Crystal & Space group & System & Theory & Result \\
\hline
In2NAs & P3m1 & +1.5% biaxial strain in the (0001) plane, other dimensions held & DFT-PBE & mean nearest-neighbour distance 2.352 angstrom; d$_{min}$(In–first shell) 2.177 angstrom; longest In–X distance (X = first-shell neighbor) 2.664 angstrom \\
NaLiS2 & P63/mmc & +3% biaxial strain in the (0001) plane, other dimensions held & WC & conduction-band effective mass 0.41 mₑ \\
Zn$_{3}$SeTe$_{2}$ & Cmc2$_{1}$, No. 36 & - & Stillinger-Weber (force field) & compression modulus 67 GPa \\
zinc metasilicate & Ibam, No. 72 & -1% uniaxial strain parallel to [010] & HSE06@PBE & calculated minimum direct energy gap 5.590 eV \\
B2 LaZn & - & - & DFT (LDA) & N(E) within ~0.2 eV of E$_{F}$ 0.949 states/eV per atom; average electron speed at the Fermi level 4.714 10⁵ m/s \\
In2Ga2PSb3 & R3m & - & revPBE & ΔH$_{f}$ -0.2 eV per atom \\
SrCaHf$_{2}$O$_{6}$ & Fm$\bar{3}$m, No. 225 & - & AM05 & calculated E$_{g}$ 3.6 eV \\
SnSb$_{2}$Te$_{4}$ & - & two-dimensional crystal, biaxially strained in plane by +1.5% & HSE06@PBE & calculated E$_{g}$ 0.8 eV \\